Simulation summary

[r²SCAN ΔSCF on r²SCAN+rVV10 geometries] hydroxylated wurtzite ZnO(0001), with 5.6 bridging OH per nm², surface Zn atom (bonded to 3 O, and to Cl of the adsorbate; 1.3 Å below the adsorbate-free surface's top heavy atom) beside reacted SiCl4 (split into Cl3Si (on O) and Cl (on Zn)), coverage 0.92 per nm² (remark: its lab check passed, but had no case like this; the slab has an unscreened polarization field; the slab's own field lowers the top's lines by roughly 0.2 eV against the substrate's; other products may be lower): ΔBE(Zn 2p3/2) vs. the substrate peak = 0.05 eV, initial-state contribution to the Zn 2p3/2 core-level shift relative to the substrate peak = 0.01 eV
[r²SCAN ΔSCF on r²SCAN+rVV10 geometries] amorphous InGaZnO4 with a surface OH density of 6.9 nm⁻², surface Zn atom (bonded to 4 O; 1.9 Å below the adsorbate-free surface's top heavy atom) beside reacted TaCl5 (split into Cl4Ta (on In and O) and Cl (on Ga)), coverage 0.86 × 10¹⁴ cm⁻² (remark: its lab check passed, but had no case like this; one small patch, and a learned potential made the glass; the surface is metastable, as it has a lower form; other products may be lower): ΔBE(Zn 2p3/2) vs. the substrate peak = 0.36 eV, initial-state contribution to the Zn 2p3/2 core-level shift relative to the substrate peak = 0.23 eV, relaxation contribution to the Zn 2p3/2 chemical shift with respect to the substrate peak = 0.13 eV